Calculated properties

Calculations on the (110) surface of Al4Sb2Te3 in Imm2 with r²SCAN+rVV10 yield an ionisation energy of 5.64 eV.
Calculations on trigonal yttrium oxycyanamide in P-3m1 with DFT (r2SCAN) yield a formation energy per atom of -2.40 eV atom⁻¹.
With DFT (r2SCAN), we obtain for Lu4ScN5 in I4/m a cell volume per atom of 13.0 A^3/atom.
Calculations on the (001) face of monoclinic SnHf30AuC15TeBr28 in Cm with DFT (r2SCAN) yield a surface formation energy of 0.06 J/m².